First-principles data

| compound | case | theory | remark | result |
|---|---|---|---|---|
| Ca,W-codoped polar orthorhombic Hf0.5Zr0.5O2 (Pca2₁) with 6.25% Ca and 6.25% W on the cation sites | stress-free, one quasi-random Hf14Zr14Ca2W2O64 cell, uniform polarization reversal through the tetragonal structure | DFT-PBEsol | not checked against measurements | polarisation switching barrier 35.3 meV per formula unit; energy of the polarization-reversed state with respect to the starting state, for a fixed dopant arrangement -8.6 meV per formula unit; ½ΔP on switching, c-axis component 53.2 μC/cm² |
| amorphous Ga-Zn oxide (Ga:Zn = 2:1) | O atom (bonded to 3 Ga; 3.60 Å from the defect) at interstitial H (charge +1; as a hydroxyl; nearest metals Ga at 2.2 Å, Ga at 2.3 Å, Ga at 2.6 Å, Ga at 2.8 Å and Ga at 3.4 Å) | LAK on r²SCAN geometries | such values missed their lab check; a learned potential made the glass | oxygen-17 quadrupolar coupling C_Q 4.36 MHz |